- YMnCoP₂ [I4̄m2]: r2SCAN meta-GGA energy of formation -0.95 eV per atom
- Ca2Cu(PO4)2 [C2/m]: r2SCAN meta-GGA electron density of states mass 9.5 m_e, effective density of conduction states at 300 K 7.3e+20 per cm³, distance to the next conduction band of its spin 3.02 eV, hole mass 7.5 m_e, hole density of states mass 8.3 m_e, effective density of valence states at 300 K 6e+20 per cm³